When ordered GaP0.5As0.5 in P3m1 ((0001)-plane biaxial strain: +1.5%) is calculated with GFN1-xTB (tight binding), the energy relative to the unstrained cell is 4.131 meV/atom and the mean in-plane stress, positive in tension is 1.871 GPa.

We ran r2SCAN+rVV10 on BN in P-6m2 (+2% biaxial (0001) strain at constant perpendicular cell length) and found that its energy relative to the unstrained cell is 23.24 meV/atom and its mean in-plane stress, positive in tension is 20.76 GPa.

We ran rigid-ion Morse (force field) on α-quartz SiO2 in P3221 (+1% uniaxial strain along [1-100]) and found that its energy relative to the unstrained cell is 0.301 meV/atom and its uniaxial stress, positive in tension is 0.720 GPa.

We ran MACE-MPA-0 (machine-learned potential) on TiSiO4 in P2 ((001)-plane biaxial strain: +1.2%) and found that its energy relative to the unstrained cell is 0.613 meV/atom and its mean in-plane stress, positive in tension is 0.509 GPa.

We ran EAM (force field) on CoPd in P-6m2 (+1.5% uniaxial strain along [0001], other dimensions held) and found that its energy relative to the unstrained cell is 2.184 meV/atom and its uniaxial stress, positive in tension is 3.504 GPa.

When TiNbRu4Al2 in R-3m ((0001)-plane biaxial strain: +0.5%) is calculated with PET-OMat-S (machine-learned potential), the energy relative to the unstrained cell is 0.792 meV/atom and the mean in-plane stress, positive in tension is 1.753 GPa.

When SbFeO3 in R3c (under +1.5% shear between [11-20] and [0001]) is calculated with PET-OMat-S (machine-learned potential), the energy relative to the unstrained cell is 0.148 meV/atom and the shear stress is 0.202 GPa.

When NaInO2 in R-3m (-1% uniaxial deformation along [11-20]) is calculated with MACE-MPA-0 (machine-learned potential), the energy relative to the unstrained cell is 0.691 meV/atom and the uniaxial stress, positive in tension is -1.726 GPa.